{"compound": "bare Ru(0001)", "system": "reaction Hf(OtBu)4 → C16H35HfO4* + H* (by C-H scission; Hf(OtBu)4 = tetrakis(tert-butoxo)hafnium) at a full inhibitor layer of bis(dimethylamino)dimethylsilane (bound by SiMe2(NMe2)2 → SiC6H17N2* + ½ H2; 1.9 per nm²), less one molecule per cell,, 1.57 nm² cell", "method": "r²SCAN+rVV10", "remark": "not checked against measurements", "ΔETS (vs. separated reactants) [eV]": -0.63, "activation barrier relative to the adsorbed state [eV]": 0.80, "transition-state destabilization by the inhibitor (positive if raised), inhibited minus uninhibited surface at their respective best sites [eV]": 1.68, "reaction energy from the separated reactants to the adsorbed products [eV]": -1.44}